Computed values

Calculations on Be2 Hg2 S3 Te1 [P4mm, no. 99] with GGA-PBEsol yield a cell volume per atom of 19.6 Å3/atom.
Calculations on Al1 In1 Ta1 Zr1 [P4mm, no. 99] with MVS (remark: doubtful) yield a density of states within about 0.2 eV of the Fermi energy of 0.529 states/eV per atom and an avg. Fermi velocity vF of 4.179 10⁵ m/s.
Calculations on CoCuAuNi2 [P4mm] (+1.6% biaxial strain in the (001) plane) with EAM (force field) yield an E_strain of 1.535 meV atom⁻¹ and an average in-plane stress (tensile positive) of 1.125 GPa.
With GGA-PBEsol, we obtain for Mn3 Nb2 Pt1 [P6_3/mmc, no. 194] an enthalpy of formation of -0.34 eV/atom.
Calculations on Mo1 P2 [Cmc2_1, no. 36] (+0.75% uniaxial strain along [100]) with GGA-PBEsol yield a cell volume per atom of 14.4 Å3/atom.
Calculations on Li2ScInS4 [P2221] with GGA-PBEsol yield an electron effective mass m* of 0.50 m₀.
Calculations on C2 N4 Ti3 Zr3 [Pmm2, no. 25] with r²SCAN yield a unit-cell edge length a of 3.153 angstrom, a lattice constant b of 4.478 angstrom, a unit-cell edge length c of 9.474 angstrom, a density of 6.174 g/cm3, an avg. NN distance rNN of 2.186 angstrom and a shortest N–X distance (X in the first shell) of 2.143 angstrom.
Calculations on MgHg3Se3Te [P3m1] with PET-MAD-S 1.6+D3(BJ) (machine-learned potential) yield a cell volume per atom of 29.8 Å3/atom.